DFT results

## an isolated pair of neutral P and Ga atoms, lowest electronic state found
scalar-relativistic r²SCAN results
HOMO level at 1.1 Å separation: -7.56 eV
HOMO level at 1.2 Å separation: -7.25 eV
HOMO level at 1.3 Å separation: -6.95 eV
HOMO level at 1.4 Å separation: -6.68 eV
HOMO level at 1.5 Å separation: -6.43 eV
HOMO level at 1.6 Å separation: -6.20 eV

## an isolated pair of neutral V and Os atoms, lowest electronic state found
scalar-relativistic r²SCAN results
HOMO level at 1.3 Å separation: -3.36 eV
HOMO level at 1.4 Å separation: -3.38 eV
HOMO level at 1.5 Å separation: -3.37 eV
HOMO level at 1.6 Å separation: -3.38 eV
HOMO level at 1.8 Å separation: -3.44 eV

## O–Ta pair (neutral atoms, isolated), lowest electronic state identified
scalar-relativistic r²SCAN results
HOMO level at 0.5 Å separation: -3.72 eV
HOMO level at 0.6 Å separation: -4.09 eV
HOMO level at 0.7 Å separation: -2.87 eV
HOMO level at 0.8 Å separation: -3.20 eV
HOMO level at 0.9 Å separation: -3.51 eV
HOMO level at 1 Å separation: -3.36 eV

## Fe–I pair (neutral atoms, isolated), lowest electronic state identified
scalar-relativistic r²SCAN results
HOMO level at 0.3 Å separation: -3.15 eV
HOMO level at 0.35 Å separation: -4.62 eV
HOMO level at 0.4 Å separation: -5.77 eV
HOMO level at 0.45 Å separation: -6.88 eV
HOMO level at 0.5 Å separation: -6.02 eV
HOMO level at 0.6 Å separation: -5.83 eV

## an isolated pair of neutral Na and Ti atoms, lowest electronic state found
scalar-relativistic r²SCAN results
HOMO level at 0.125 Å separation: -4.90 eV
HOMO level at 0.15 Å separation: -4.79 eV
HOMO level at 0.2 Å separation: -2.87 eV
HOMO level at 0.25 Å separation: -2.56 eV
HOMO level at 0.3 Å separation: -2.37 eV
HOMO level at 0.35 Å separation: -2.51 eV

## Rb–Pb pair (neutral atoms, isolated), lowest electronic state identified
scalar-relativistic r²SCAN results
HOMO level at 1.4 Å separation: -2.96 eV
HOMO level at 1.5 Å separation: -2.89 eV
HOMO level at 1.6 Å separation: -2.83 eV
HOMO level at 1.8 Å separation: -2.72 eV
HOMO level at 2 Å separation: -2.63 eV
HOMO level at 2.2 Å separation: -2.56 eV

## Co–Cd pair (neutral atoms, isolated), lowest electronic state identified
scalar-relativistic r²SCAN results
HOMO level at 0.3 Å separation: -5.99 eV
HOMO level at 0.35 Å separation: -2.01 eV
HOMO level at 0.4 Å separation: -5.72 eV
HOMO level at 0.45 Å separation: -4.96 eV
HOMO level at 0.5 Å separation: -5.61 eV
HOMO level at 0.6 Å separation: -5.16 eV

## Al–Xe pair (neutral atoms, isolated), lowest electronic state identified
scalar-relativistic r²SCAN results
HOMO level at 1.2 Å separation: -2.64 eV
HOMO level at 1.3 Å separation: -2.60 eV
HOMO level at 1.4 Å separation: -2.61 eV
HOMO level at 1.5 Å separation: -2.63 eV
HOMO level at 1.6 Å separation: -2.67 eV
HOMO level at 1.8 Å separation: -2.74 eV

## Na–Al pair (neutral atoms, isolated), lowest electronic state identified
scalar-relativistic r²SCAN results
HOMO level at 0.8 Å separation: -4.14 eV
HOMO level at 0.9 Å separation: -4.02 eV
HOMO level at 1 Å separation: -3.96 eV
HOMO level at 1.1 Å separation: -3.92 eV
HOMO level at 1.2 Å separation: -3.87 eV
HOMO level at 1.3 Å separation: -3.82 eV

## an isolated pair of neutral Cl and Au atoms, lowest electronic state found
scalar-relativistic r²SCAN results
HOMO level at 0.7 Å separation: -3.05 eV
HOMO level at 0.8 Å separation: -5.27 eV
HOMO level at 0.9 Å separation: -6.93 eV
HOMO level at 1 Å separation: -6.81 eV
HOMO level at 1.1 Å separation: -6.45 eV
HOMO level at 1.2 Å separation: -6.24 eV

## an isolated pair of neutral Cl and Sn atoms, lowest electronic state found
scalar-relativistic r²SCAN results
HOMO level at 0.6 Å separation: -3.15 eV
HOMO level at 0.7 Å separation: -2.68 eV
HOMO level at 0.8 Å separation: -2.69 eV
HOMO level at 0.9 Å separation: -2.73 eV
HOMO level at 1 Å separation: -2.80 eV
HOMO level at 1.1 Å separation: -2.86 eV

## He–Sn pair (neutral atoms, isolated), lowest electronic state identified
scalar-relativistic r²SCAN results
HOMO level at 0.8 Å separation: -5.48 eV
HOMO level at 0.9 Å separation: -5.22 eV
HOMO level at 1 Å separation: -5.04 eV
HOMO level at 1.1 Å separation: -4.90 eV
HOMO level at 1.2 Å separation: -4.78 eV
HOMO level at 1.3 Å separation: -4.68 eV

## Cu–Rb pair (neutral atoms, isolated), lowest electronic state identified
scalar-relativistic r²SCAN results
HOMO level at 0.25 Å separation: -3.12 eV
HOMO level at 0.3 Å separation: -3.81 eV
HOMO level at 0.35 Å separation: -4.56 eV
HOMO level at 0.4 Å separation: -5.45 eV
HOMO level at 0.45 Å separation: -3.61 eV
HOMO level at 0.5 Å separation: -3.77 eV

## Sb–Cs pair (neutral atoms, isolated), lowest electronic state identified
scalar-relativistic r²SCAN results
HOMO level at 1.4 Å separation: -4.09 eV
HOMO level at 1.5 Å separation: -4.09 eV
HOMO level at 1.6 Å separation: -4.08 eV
HOMO level at 1.8 Å separation: -4.02 eV
HOMO level at 2 Å separation: -3.92 eV
HOMO level at 2.2 Å separation: -3.80 eV

## an isolated pair of neutral Be and Cd atoms, lowest electronic state found
scalar-relativistic r²SCAN results
HOMO level at 1.5 Å separation: -4.09 eV
HOMO level at 1.6 Å separation: -3.98 eV
HOMO level at 1.8 Å separation: -3.78 eV
HOMO level at 2 Å separation: -4.21 eV
HOMO level at 2.2 Å separation: -4.33 eV
HOMO level at 2.4 Å separation: -4.48 eV

## an isolated pair of neutral Cd atoms, lowest electronic state found
scalar-relativistic r²SCAN results
HOMO level at 1.4 Å separation: -4.14 eV
HOMO level at 1.5 Å separation: -3.89 eV
HOMO level at 1.6 Å separation: -4.00 eV
HOMO level at 1.8 Å separation: -4.17 eV
HOMO level at 2 Å separation: -4.31 eV
HOMO level at 2.2 Å separation: -4.44 eV

## Mg–Lu pair (neutral atoms, isolated), lowest electronic state identified
scalar-relativistic r²SCAN results
HOMO level at 0.6 Å separation: -3.06 eV
HOMO level at 0.7 Å separation: -3.13 eV
HOMO level at 0.8 Å separation: -3.56 eV
HOMO level at 0.9 Å separation: -3.39 eV
HOMO level at 1 Å separation: -3.16 eV
HOMO level at 1.1 Å separation: -3.22 eV

## an isolated pair of neutral La and Ir atoms, lowest electronic state found
scalar-relativistic r²SCAN results
HOMO level at 0.4 Å separation: -4.22 eV
HOMO level at 0.45 Å separation: -4.29 eV
HOMO level at 0.5 Å separation: -3.51 eV
HOMO level at 0.6 Å separation: -4.20 eV
HOMO level at 0.7 Å separation: -3.48 eV
HOMO level at 0.8 Å separation: -2.13 eV

## Mn–Zn pair (neutral atoms, isolated), lowest electronic state identified
scalar-relativistic r²SCAN results
HOMO level at 1.2 Å separation: -3.81 eV
HOMO level at 1.3 Å separation: -3.78 eV
HOMO level at 1.4 Å separation: -3.54 eV
HOMO level at 1.5 Å separation: -3.40 eV
HOMO level at 1.6 Å separation: -4.10 eV
HOMO level at 1.8 Å separation: -3.78 eV

## an isolated pair of neutral H and Lu atoms, lowest electronic state found
scalar-relativistic r²SCAN results
HOMO level at 0.07 Å separation: -3.71 eV
HOMO level at 0.1 Å separation: -3.70 eV
HOMO level at 0.125 Å separation: -3.69 eV
HOMO level at 0.15 Å separation: -3.66 eV
HOMO level at 0.2 Å separation: -3.61 eV
HOMO level at 0.25 Å separation: -3.61 eV

## an isolated pair of neutral Li and Zr atoms, lowest electronic state found
scalar-relativistic r²SCAN results
HOMO level at 1.4 Å separation: -3.91 eV
HOMO level at 1.5 Å separation: -3.83 eV
HOMO level at 1.6 Å separation: -3.68 eV
HOMO level at 1.8 Å separation: -2.86 eV
HOMO level at 2 Å separation: -2.82 eV
HOMO level at 2.2 Å separation: -3.38 eV

## O–Cr pair (neutral atoms, isolated), lowest electronic state identified
scalar-relativistic r²SCAN results
HOMO level at 0.9 Å separation: -2.71 eV
HOMO level at 1 Å separation: -2.92 eV
HOMO level at 1.1 Å separation: -3.40 eV
HOMO level at 1.2 Å separation: -3.43 eV
HOMO level at 1.3 Å separation: -3.78 eV
HOMO level at 1.4 Å separation: -4.16 eV

## an isolated pair of neutral Pt and Hg atoms, lowest electronic state found
scalar-relativistic r²SCAN results
HOMO level at 1.6 Å separation: -5.17 eV
HOMO level at 1.8 Å separation: -5.04 eV
HOMO level at 2 Å separation: -4.83 eV
HOMO level at 2.2 Å separation: -4.62 eV
HOMO level at 2.4 Å separation: -4.62 eV

## an isolated pair of neutral Ru and Ag atoms, lowest electronic state found
scalar-relativistic r²SCAN results
HOMO level at 1.4 Å separation: -4.21 eV
HOMO level at 1.5 Å separation: -4.14 eV
HOMO level at 1.6 Å separation: -4.07 eV
HOMO level at 1.8 Å separation: -3.88 eV
HOMO level at 2 Å separation: -4.05 eV
HOMO level at 2.2 Å separation: -4.21 eV

## S–Ir pair (neutral atoms, isolated), lowest electronic state identified
scalar-relativistic r²SCAN results
HOMO level at 0.7 Å separation: -6.36 eV
HOMO level at 0.8 Å separation: -5.40 eV
HOMO level at 0.9 Å separation: -4.70 eV
HOMO level at 1 Å separation: -5.59 eV
HOMO level at 1.1 Å separation: -5.13 eV
HOMO level at 1.2 Å separation: -4.61 eV

## an isolated pair of neutral Kr atoms, lowest electronic state found
scalar-relativistic r²SCAN results
HOMO level at 2.2 Å separation: -5.78 eV
HOMO level at 2.4 Å separation: -6.82 eV
HOMO level at 2.6 Å separation: -7.61 eV
HOMO level at 2.8 Å separation: -8.18 eV
HOMO level at 3 Å separation: -8.60 eV
HOMO level at 3.25 Å separation: -8.96 eV

## an isolated pair of neutral Mn and Bi atoms, lowest electronic state found
scalar-relativistic r²SCAN results
HOMO level at 0.8 Å separation: -4.55 eV
HOMO level at 0.9 Å separation: -4.89 eV
HOMO level at 1 Å separation: -5.48 eV
HOMO level at 1.1 Å separation: -5.28 eV
HOMO level at 1.2 Å separation: -5.29 eV
HOMO level at 1.3 Å separation: -4.67 eV

## Co–Ba pair (neutral atoms, isolated), lowest electronic state identified
scalar-relativistic r²SCAN results
HOMO level at 2.2 Å separation: -3.20 eV

## an isolated pair of neutral Co and I atoms, lowest electronic state found
scalar-relativistic r²SCAN results
HOMO level at 0.3 Å separation: -3.29 eV
HOMO level at 0.35 Å separation: -3.79 eV
HOMO level at 0.4 Å separation: -4.37 eV
HOMO level at 0.45 Å separation: -7.07 eV
HOMO level at 0.5 Å separation: -7.18 eV
HOMO level at 0.6 Å separation: -6.96 eV

## K–Cd pair (neutral atoms, isolated), lowest electronic state identified
scalar-relativistic r²SCAN results
HOMO level at 0.25 Å separation: -3.48 eV
HOMO level at 0.3 Å separation: -3.54 eV
HOMO level at 0.35 Å separation: -5.09 eV
HOMO level at 0.4 Å separation: -3.07 eV
HOMO level at 0.45 Å separation: -1.00 eV
HOMO level at 0.5 Å separation: -2.35 eV

## Li–Sb pair (neutral atoms, isolated), lowest electronic state identified
scalar-relativistic r²SCAN results
HOMO level at 0.8 Å separation: -6.20 eV
HOMO level at 0.9 Å separation: -6.03 eV
HOMO level at 1 Å separation: -5.88 eV
HOMO level at 1.1 Å separation: -5.71 eV
HOMO level at 1.2 Å separation: -5.55 eV
HOMO level at 1.3 Å separation: -5.38 eV

## an isolated pair of neutral In atoms, lowest electronic state found
scalar-relativistic r²SCAN results
HOMO level at 2.4 Å separation: -4.29 eV
HOMO level at 2.6 Å separation: -4.11 eV